{"compound": "2 H at a regular Si–Si bond near the interface of SiO2 on Si0.75Ge0.25(001) held at the Si lattice constant by strain", "system": "1.6 Å into the Si0.75Ge0.25 from interface 1", "method": "DFT-HSE06", "remark": "one site in one model; one charge is only metastable; the defect moves or rebonds away from this site; includes a wider rearrangement of the stack; its depth differs with its charge; this method missed its lab check", "transition level above valence band of Si0.75Ge0.25 (+1/0) [eV]": -0.67}
{"compound": "interstitial H near the interface of HfO2/SiO2 on Si0.75Ge0.25(001) strained to Si", "system": "1.3 Å into the amorphous SiO2 from interface 1, the upper (001) face of Si0.75Ge0.25 against SiO2, bonded to 1 Si at charge +1, bonded to 1 Si at charge -1", "method": "DFT-r2SCAN", "remark": "one site in one model; a metastable level in HSE06; its rebonding leaves an atom further out short of a bond; not converged with the cell's size; the same calculation in HSE06 missed its lab check", "transition level above valence band of Si0.75Ge0.25 (+1/0) [eV]": 0.05}
{"compound": "C on Si's site with added H near the interface of pseudomorphic Si0.75Ge0.25 on Si(001)", "system": "3.4 Å into the Si0.75Ge0.25 from interface 1", "method": "DFT-HSE06", "remark": "one site in one model; this method missed its lab check", "transition level above valence band of Si0.75Ge0.25 (0/-1) [eV]": 0.78}